At the r2SCAN+rVV10 level, a surface Zr atom (bonded to 6 O, and to F of the adsorbate; 1.6 Å below the adsorbate-free surface's top heavy atom; one of 2 alike) beside reacted ClF3 (split into ClF (on O and Zr) and 2 × F (on Zr)) on bare monoclinic ZrO2(-111) (coverage 0.75 per nm²) (remark: other products may be lower) shows a min. Zr-O bond distance of 2.08 Å, a d_max(Zr–O) of 2.23 Å and a d(Zr–F_ads) of 2.08 Å.